Compound, Case, Method, Remark, ⁶⁷Zn quadrupole coupling constant (C_Q) [MHz]
amorphous InGaZnO4 of low density (4.75 g/cm³), "Zn atom (bonded to 4 O; 3.88 Å from the defect) at interstitial H (charge +1; as a hydroxyl; nearest metals Ga at 2.2 Å, Zn at 2.3 Å, Zn at 2.4 Å, In at 3.1 Å and Ga at 3.1 Å)", HSE06 on r²SCAN geometries, such values missed their lab check; a learned potential made the glass; includes a lasting rearrangement of the glass, 28.0